Calculations on AgBr2Cl5 (space group P1) with r2SCAN+rVV10 yield an exfoliation energy (E_exf) of 16.7 meV Å⁻², a per-atom exfoliation energy of 81 meV atom⁻¹, a work function difference ΔΦ between the two faces of the monolayer of 0.47 eV and a monolayer thickness between outermost atomic centers of 5.12 Å.